First-principles data

Task: estimate the DFT-PBEsol result for ZrAg3 (space group Pm-3m).
Answer: electronic density of states near the Fermi level (within about 0.2 eV) 1.448 states/eV per atom and mean magnitude of the group velocity on the Fermi surface 2.578 10⁵ m/s

Task: estimate the DFT-r2SCAN result for BaPdSiGe2 (space group I4mm) (+1.5% biaxial strain in the (001) plane).
Answer: electronic density of states near the Fermi level (within about 0.2 eV) 0.379 states/eV per atom, ΔE vs. the undeformed cell 3.862 meV atom⁻¹ and ⟨σ∥⟩ (tension positive) 2.020 GPa

Task: estimate the rev-vdW-DF2 result for 3R-TaS2 (space group R3m).
Answer: electronic density of states near the Fermi level (within about 0.2 eV) 0.780 states/eV per atom and mean magnitude of the group velocity on the Fermi surface 2.606 10⁵ m/s

Q: What does DFT (LDA) give for NbRu2Ni (space group P4/mmm) (-1.2% biaxial strain in the (100) plane)?
A: The electronic density of states near the Fermi level (within about 0.2 eV) is 0.848 states/eV per atom and the mean magnitude of the group velocity on the Fermi surface is 4.247 10⁵ m/s.

Q: What does DFT-PBEsol give for NaGaBi (space group C2/m, No. 12)?
A: The electronic density of states near the Fermi level (within about 0.2 eV) is 0.128 states/eV per atom, the Voigt–Reuss–Hill shear modulus is 4.75 GPa, the Young's modulus (Voigt–Reuss–Hill average) is 13.17 GPa, the Poisson's ratio (Voigt–Reuss–Hill average) is 0.386, the polycrystalline longitudinal sound velocity is 2.087 km/s and the polycrystalline transverse sound velocity is 0.899 km/s.

Task: estimate the DFT-PBEsol result for GdCuIn (space group P6̄2m, No. 189).
Answer: electronic density of states near the Fermi level (within about 0.2 eV) 0.547 states/eV per atom, spin polarization near the Fermi level -5.88 % and highest spin moment of any atom 6.829 μ_B

Task: estimate the DFT-PBEsol result for Rh₂B₃ (space group P6₃/mmc, No. 194).
Answer: electronic density of states near the Fermi level (within about 0.2 eV) 0.429 states/eV per atom, Voigt–Reuss–Hill shear modulus 90.70 GPa, Young's modulus (Voigt–Reuss–Hill average) 245.3 GPa, elastic tensor component C11 318.7 GPa, elastic tensor component C12 210.9 GPa and elastic tensor component C13 242.4 GPa

Q: What does DFT (LDA) give for W₂Mo₂CrN₅ (space group P3m1, No. 156) (under uniaxial strain of +1.5% in the [0001] direction)?
A: The electronic density of states near the Fermi level (within about 0.2 eV) is 0.657 states/eV per atom.

Q: What does mBEEF give for Zn₂GeVAs₄ (space group I4̄2m, No. 121) (keeping the Zn₂GeSiAs₄ lattice)?
A: The electronic density of states near the Fermi level (within about 0.2 eV) is 0.159 states/eV per atom, the spin polarization near the Fermi level is 57.50 % and the highest spin moment of any atom is 1.534 μ_B.

Q: What does r2SCAN+rVV10 give for Mo₂FeB₂ (space group P4/mbm, No. 127)?
A: The electronic density of states near the Fermi level (within about 0.2 eV) is 0.469 states/eV per atom, the spin polarization near the Fermi level is 6.27 % and the highest spin moment of any atom is 2.211 μ_B.

Task: estimate the DFT-r2SCAN result for V4WIn3 (space group P4/mmm) (remark: doubtful).
Answer: electronic density of states near the Fermi level (within about 0.2 eV) 0.845 states/eV per atom, spin polarization near the Fermi level 43.21 % and highest spin moment of any atom 2.434 μ_B

Q: What does DFT-r2SCAN give for NbCuTe2 (space group P21/m)?
A: The electronic density of states near the Fermi level (within about 0.2 eV) is 0.314 states/eV per atom.